Ga (Cmce), (010) surface, 3.9 Å film by PBE+rVV10L (remark: doubtful: it includes the strain energy of another functional's geometry) -> surface energy σ 0.72 J/m²; vs experiment: Ga (Cmce): mean surface energy = 0.767 J/m² (283 to 293 K)
Si5C (I-4m2) by PBEsol+D3(BJ) -> N(E) within ~0.2 eV of EF 0.057 states/eV per atom